Computed values

r2SCAN predicts that PtCu₄Au₄ (I4/mmm) has a main component Vzz of the EFG tensor at Pt of 10.8 ×10²¹ V/m² and a Pt quadrupolar asymmetry parameter ηQ of 0.00.

r2SCAN predicts that Zr₆AuIn (P4/mmm) has a main component Vzz of the EFG tensor at Au of -1.11 ×10²¹ V/m², an Au quadrupolar asymmetry parameter ηQ of 0.00, an absolute value of the nuclear quadrupole coupling constant of gold of 14.7 MHz and a highest Au NQR frequency of 7.36 MHz.

r2SCAN+rVV10 predicts that HgCd₃S₄ (Pmn2₁) has a main component Vzz of the EFG tensor at Hg of 0.37 ×10²¹ V/m², a Hg quadrupolar asymmetry parameter ηQ of 0.14, an absolute value of the nuclear quadrupole coupling constant of mercury of 3.45 MHz and a highest Hg NQR frequency of 1.73 MHz.

r2SCAN gives IrPtB (P2₁/m) a main component Vzz of the EFG tensor at Ir of 3.52 ×10²¹ V/m², an Ir quadrupolar asymmetry parameter ηQ of 0.67, an absolute value of the nuclear quadrupole coupling constant of iridium of 69.5 MHz, a highest Ir NQR frequency of 37.3 MHz, a main component Vzz of the EFG tensor at Pt of -2.75 ×10²¹ V/m² and a Pt quadrupolar asymmetry parameter ηQ of 0.90.

r2SCAN+rVV10 predicts that BaPt2Bi2 (I4/mmm) has a main component Vzz of the EFG tensor at Pt of -7.10 ×10²¹ V/m² and a Pt quadrupolar asymmetry parameter ηQ of 0.00.

r2SCAN predicts that La2IrGa8 (P4/mmm) has a main component Vzz of the EFG tensor at La of -0.25 ×10²¹ V/m², an absolute value of the nuclear quadrupole coupling constant of lanthanum of 1.24 MHz, a highest La NQR frequency of 0.265 MHz, a main component Vzz of the EFG tensor at Ir of -2.94 ×10²¹ V/m² and an Ir quadrupolar asymmetry parameter ηQ of 0.00.

r2SCAN+rVV10 gives Cs2OsBr2Cl4 (I4/mmm) a main component Vzz of the EFG tensor at Os of 36.0 ×10²¹ V/m² and an Os quadrupolar asymmetry parameter ηQ of 0.18.

r2SCAN gives Nb3Au (P4/mmm) a main component Vzz of the EFG tensor at Au of -18.2 ×10²¹ V/m², an Au quadrupolar asymmetry parameter ηQ of 0.00, an absolute value of the nuclear quadrupole coupling constant of gold of 241 MHz and a highest Au NQR frequency of 121 MHz.